Calculated properties

Formula & Case & Method & Remark & lg(r$_{net}$ / s⁻¹) per site, competing pathways excluded, T = 150 °C & lg(r$_{net}$ / s⁻¹) per site, competing pathways excluded, T = 250 °C & lg(r$_{net}$ / s⁻¹) per site, competing pathways excluded, T = 350 °C \\
\hline
non-crystalline SiO$_2$ with 4.1 surface OH groups per square nanometer & reaction O-H* + HfCp(NMe2)3 → O-Hf(C5H5)(NMe2)2* + HNMe2 (HfCp(NMe2)3 = (cyclopentadienyl)tris(dimethylamido)hafnium) at a full inhibitor layer of benzotriazole (bound by benzotriazole + OH* → C6H4N3* + H2O; 2.1 per nm²), less one molecule per cell,, 1.45 nm² cell, gas at 10 Pa & transition-state theory on ωB97M-V//r²SCAN+rVV10 & not checked against measurements; from a constrained structure, not a true saddle; one patch of a glass that a learned potential made; the reference layer relaxed to a lower form; the slab has a lower form; with estimated vibrations & 4.1 & 3.1 & 1.9 \\